Simulation summary

At the r²SCAN on HSE06 geometries level, the N_O–Mg_Ga center in monoclinic gallium oxide (charge +3, spin 1/2, on the O site with 3 Ga at a mean 1.91 Å and the Ga site with 6 O at a mean 2.00 Å, about C1 symmetry, nucleus: Ga with 4 O at 1.77 to 1.98 Å, 2.58 Å from the atom with the most spin) (remark: the isotropic part lacks core polarization; in a test radical the isotropic part was over 25% off the all-electron value) shows an isotropic hf interaction constant a of ⁶⁹Ga of 91.7 MHz and a b(⁶⁹Ga) (axial hf term, A∥ = a + 2b) of 7.59 MHz. At the HSE06 hybrid DFT level, the N_i–Mn_Ga center in wurtzite gallium nitride [P6_3mc, no. 186] (charge +1, spin 2, about Cs symmetry, nucleus: Ga with 4 N at 1.90 to 2.01 Å, 3.44 Å from the atom with the most spin, mean of 2 alike) (remark: a state with opposed spins is lower; not HSE06's ground state; the isotropic part lacks core polarization) shows an isotropic hf interaction constant a of ⁶⁹Ga of 17.1 MHz and a b(⁶⁹Ga) (axial hf term, A∥ = a + 2b) of 5.27 MHz.